Computed values

Compound  Case  Functional  Remark  Removal energy (at the easiest site found, with any ligands taken from the surface) [eV]
reconstructed hydroxylated tetragonal SrTiO3(001), SrO-terminated, with OH bridging two Sr and lattice OH, after replacing 3.3 OH per nm² by Br  removal of one surface atom as SrBr2(g), 1.21 nm² cell  HSE06//r2SCAN+rVV10  not checked against measurements; an upper bound  3.37
initially bare Nb(110), after adsorbing 19.6 S per nm²  removal of one surface atom as NbS(g), 0.92 nm² cell  rev-vdW-DF2//r2SCAN+rVV10  not checked against measurements; a rebuilt layer, which a real surface needn't reach; an upper bound  4.42